DFT results

- CrPd6Au2 (C2/m): HSE06 (remark: not the ground state) enthalpy of formation -0.19 eV atom⁻¹
- VHf₂Se₃Te₃ (P3m1): rev-vdW-DF2 enthalpy of formation -0.86 eV atom⁻¹
- CoIr₂Ta (Ama2): SevenNet-0 (machine-learned potential) enthalpy of formation -0.51 eV atom⁻¹
- Ni₃CoRu₄ (Imm2): BEEF-vdW (remark: doubtful: it includes the strain energy of another functional's geometry) enthalpy of formation 0.18 eV atom⁻¹
- RuCoTa (P6₃/mmc): RPA@r2SCAN enthalpy of formation -0.23 eV atom⁻¹
- Sn₂IrNiSr (P4/nmm): OFR2 (remark: doubtful: it includes the strain energy of another functional's geometry) enthalpy of formation -0.46 eV atom⁻¹
- CdMnHf₂C (P4/mmm): PBEsol enthalpy of formation -0.33 eV atom⁻¹
- C2H8Cl2N4O2Zn (P-1): r2SCAN+D3(BJ) enthalpy of formation -0.73 eV atom⁻¹